With DFT (PBE), we obtain for Ga3AlN4 (space group P3m1) ([0001] axis strained by -2.25%, remaining dimensions unchanged) a lowest optical phonon frequency at Γ (imaginary shown as negative) of 109.2 cm⁻¹, a mean clamped-ion dielectric constant of 5.432, a mean long-wavelength refractive index of 2.331 and a linear birefringence (e-ray index minus o-ray index) of 0.015.
Calculations on SiGe (space group P3m1) (pressure: 1 GPa) with MACE-MPA-0 (machine-learned potential) yield a lowest optical phonon frequency at Γ (imaginary shown as negative) of 62.02 cm⁻¹.
Calculations on WO3 (space group Pm-3m) (-1.2% strain applied along the [111] axis) with DFT (PBE) (remark: doubtful) yield a lowest optical phonon frequency at Γ (imaginary shown as negative) of -308.2 cm⁻¹.
Calculations on zinc-blende GaP (space group F-43m) (-2% biaxial strain in the (110) plane) with PW91 yield a lowest optical phonon frequency at Γ (imaginary shown as negative) of 360.4 cm⁻¹.
Calculations on a nanosheet of WMoS4 (+2% equibiaxial in-plane strain) with DFT (PBE) yield a lowest optical phonon frequency at Γ (imaginary shown as negative) of 135.4 cm⁻¹.
With DFT (PBE), we obtain for CuO (space group P4_2/mmc) (under biaxial strain of -1.5% in the (001) plane) a lowest optical phonon frequency at Γ (imaginary shown as negative) of 172.6 cm⁻¹.
Calculations on TiHfCN (space group P4/mmm) with optB88-vdW yield a lowest optical phonon frequency at Γ (imaginary shown as negative) of 224.2 cm⁻¹.
Calculations on a sheet of WTeSe (+1.5% biaxial strain in its plane) with Stillinger-Weber (force field) yield a lowest optical phonon frequency at Γ (imaginary shown as negative) of 95.78 cm⁻¹.